transition-state theory with Eckart tunneling on ωB97M-V//ωB97X-D3(BJ) gives the gas-phase reaction Ga(C2H5)3 + HCl → Ga(C2H5)2Cl + C2H6 (remark: this method missed its lab check on rates) a log10 k at 100 °C (high-pressure limit, k in cm³ molecule⁻¹ s⁻¹) of -15.1, a log10 k at 200 °C (high-pressure limit, k in cm³ molecule⁻¹ s⁻¹) of -14.7, a log10 k at 300 °C (high-pressure limit, k in cm³ molecule⁻¹ s⁻¹) of -14.4 and a log10 k at 400 °C (high-pressure limit, k in cm³ molecule⁻¹ s⁻¹) of -14.2.